{"compound": "Al4Si2C5", "space_group": "C2/c, monoclinic", "method": "r2SCAN", "magnetic moment [μB per atom]": 0.00}
{"compound": "Y2VO4(PO4)", "space_group": "I-4m2", "system": "F on O's site", "method": "the study of a defect in HSE06 (on r2SCAN's structures)", "dopant donor level below the conduction-band bottom, by HSE06 [eV]": 1.86, "defect's deepest level by HSE06, from the nearer band edge [eV]": 1.86}